Formula  Symmetry  Case  Method  Result
Cr2NiAu  P4/mmm  +2.4% uniaxial strain along [110]  PET-OMat-S (machine-learned potential)  energy relative to the unstrained cell 6.650 meV/atom; uniaxial stress, positive in tension 6.385 GPa
rhombohedral RuKO3  R-3  (0001) in-plane biaxial strain of +1.5%  MACE-MPA-0 (machine-learned potential)  energy relative to the unstrained cell 4.631 meV/atom; mean in-plane stress, positive in tension 3.194 GPa
Ta2WCo9  R3m  +0.5% biaxial strain in the (10-10) plane  EAM (force field)  energy relative to the unstrained cell 0.403 meV/atom; mean in-plane stress, positive in tension 1.087 GPa
tetragonal Co4FeCr3  I4/mmm  (001) in-plane biaxial strain of +1.5%  PET-OMat-S (machine-learned potential)  energy relative to the unstrained cell 4.189 meV/atom; mean in-plane stress, positive in tension 4.097 GPa
orthorhombic TlK2PO4  Imm2  (001) in-plane biaxial strain of +0.75%  PBEsol  energy relative to the unstrained cell 0.241 meV/atom; mean in-plane stress, positive in tension 0.541 GPa
monoclinic Zr2AuAg3K4S8  C2  +0.8% axial strain in the [001] direction  PBEsol  energy relative to the unstrained cell 0.089 meV/atom; uniaxial stress, positive in tension 0.161 GPa
tetragonal Pt8Ti  I4/mmm  +1% axial strain in the [001] direction  EAM (force field)  energy relative to the unstrained cell 0.555 meV/atom; uniaxial stress, positive in tension 1.135 GPa
argentous fluoride  -  two-dimensional crystal, ε_biax = +1% in plane  r²SCAN  energy relative to the unstrained cell 0.683 meV/atom; mean in-plane stress, positive in tension 0.748 N/m
SnS2  R-3m  +1.2% uniaxial strain along [1-100]  LDA  energy relative to the unstrained cell 1.139 meV/atom; uniaxial stress, positive in tension 1.355 GPa
CdZnSSe  R3m  +3.38% shear strain between [1-100] and [0001]  PET-MAD-S 1.6 (machine-learned potential)  energy relative to the unstrained cell 1.530 meV/atom; shear stress 0.605 GPa
ScIn3S6  R-3  -1% biaxial strain in the (10-10) plane  r²SCAN  energy relative to the unstrained cell 1.758 meV/atom; mean in-plane stress, positive in tension -1.230 GPa
rhombohedral AlZn3ScO6  R3m  (11-20) in-plane biaxial strain of -0.75%  rigid-ion Morse (force field)  energy relative to the unstrained cell 0.953 meV/atom; mean in-plane stress, positive in tension -1.844 GPa